formula	symmetry	system	functional	result
AgCuF6	R-3	+1.2% biaxial strain in the (11-20) plane	SevenNet-0 (machine-learned potential)	lowest optical phonon at the zone centre (negative if imaginary) 49.39 cm⁻¹
MgLa3O	Pm-3m	-	LAK	formation energy -1.4 eV per atom